DFT results

With DFT-HSE06, we obtain for an interstitial Ni atom (Ni_i) in InP (charge state +1, 1 unpaired electron) (remark: its small supercell probably lowers the symmetry; from a small supercell, whose images affect the defect strongly) an on-site force constant of Ni (softest direction) of 1.3 eV/Å², an on-site force constant of Ni (intermediate direction) of 5.0 eV/Å² and an on-site force constant of Ni (stiffest direction) of 6.8 eV/Å².